DFT results

Nb3Ru4Ti (I4/mmm) (on the lattice of Nb3Ru4Cu) was studied in PBEsol, where its average nearest-neighbour interatomic distance equals 2.659 Å and its mean Ti-site bond distance (CN = 14) equals 2.835 Å.
RuPt (Pm-3m) (on the lattice of RuAl) was studied in r²SCAN, where its average nearest-neighbour interatomic distance equals 2.583 Å and its mean Pt-site bond distance (CN = 8) equals 2.583 Å.